crystal	symmetry	case	method	remark	result
CoCuAl	F-43m	(110) surface, 9.8 Å film	PBE	doubtful: the cells may differ in a second way, such as a distortion that only some of them made, so their differences needn't come from the stated change	density of states within about 0.2 eV of the Fermi energy 1.012 states/eV per atom; spin polarization near the Fermi level -44.05 %; highest spin moment of any atom 1.307 μB
BiSbSe3	-	Bi-site Mg in a sheet, site fraction 1/4	LAK	doubtful	work function Φ 5.51 eV